Simulation summary

Compound, Case, Functional, Remark, Result
α-cristobalite SiO2(101) with 4.9 single silanols per nm², "W atom (in F4H3N2W; bonded to 4 F and 2 N, and to O of the surface) of the adsorbed product of the step O-WF5* + N2H4 → O-WF4(NHNH2)* + HF (earlier: WF6 binds at O-H and loses F as HF), coverage 0.61 per nm²", PBEsol ΔSCF on r2SCAN+rVV10 geometries, "not checked against measurements; the product may have lower forms; less sure, as electrons probably drifted into a level that the hole pulls down; less sure for a transition metal in a compound", XPS chemical shift of W 4f7/2 vs. W bonded to 6 F in WF₆(g) -3.23 eV
distorted cubic TaN(100) without adsorbates, "W atom (bonded to 6 F, and to N and Ta of the surface) of intact adsorbed WF6, coverage 0.65 per nm²", RPBE ΔSCF on r2SCAN+rVV10 geometries, "not checked against measurements; the thin slab distorts; the surface is metastable, as it has a lower form; a lower magnetic state wasn't used; the slab is probably too thin, so it may be 0.4 eV off; a bond of the surface opens; less sure for a transition metal in a compound", shift in W 4f7/2 core ionisation energy (binding energy plus adsorbate-free surface work function) relative to tungsten attached to 6 F in WF₆ gas -8.62 eV
Si₀.₅Ge₀.₅(100)-2×1 with 1 ML of H (one on every dimer atom), "W atom (in F5W; bonded to 5 F, and to Si of the surface) of the adsorbed product of the step Si-H* + WF6 → Si-WF5* + HF, coverage 0.82 per nm²", r2SCAN ΔSCF on r2SCAN+rVV10 geometries, "not checked against measurements; one random arrangement of the alloy; the product may have lower forms; less sure, as electrons probably drifted into a level that the hole pulls down; less sure for a transition metal in a compound", XPS chemical shift of W 4f7/2 vs. W bonded to 6 F in WF₆(g) -5.85 eV; final-state component ΔE_final of the W 4f7/2 shift from W bonded to 6 F in WF₆ gas -3.78 eV